[HSE06 hybrid DFT] unsaturated bond on a Si atom bonded to three O atoms, close to the interface of SiO₂ on Si(001), 3.1 Å into the amorphous SiO2 from interface 1, total charge 0, reaction: Si-H → bare Si + H on a nearby anion (remark: one path at one site in one model; this method missed its lab check): forward activation energy = 3.58 eV, reverse energy barrier = 1.12 eV, reaction energy = 2.46 eV
[r2SCAN meta-GGA] regular Si-N bond in the near-interface region between nitrided SiO₂ and the polar faces of 4H-SiC, 0.3 Å into the amorphous SiO2 from interface 1, the Si face, (0001), of 4H-SiC against nitrided SiO2, total charge 0, reaction: among the atoms of Si-N + HCl, a step that breaks Si-C and Cl-H and forms Si-Cl, Si-C and N-H (remark: one path at one site in one model; a more direct path may be much lower; more than one step, with one saddle converged; the reactants have a lower arrangement; not checked against measurements): forward activation energy = 0.36 eV
[r2SCAN+rVV10] regular Si-O bond near the interface of monoclinic HfO₂(001) on amorphous SiO₂, 0.6 Å into the amorphous SiO2 from interface 2, total charge 0, reaction: Si-O + H2 → Si-H + H-O (remark: one path at one site in one model; the bonds that change differ from those named; not checked against measurements): forward activation energy = 3.04 eV, reverse energy barrier = 0.87 eV, reaction energy = 2.16 eV
[RPBE] an As dangling bond (backed by one As, one Ga and one In) near the interface of Al2O3 on As-terminated In0.5Ga0.5As(001), 1.4 Å into the In0.5Ga0.5As from interface 2, the lower As-terminated (001) face of In0.5Ga0.5As against Al2O3, total charge 0, reaction: As-H → H in one of that atom's back bonds (remark: one path at one site in one model; the bonds that change differ from those named; the reactants have a lower arrangement; not checked against measurements): forward activation energy = 0.44 eV, reaction energy = -0.78 eV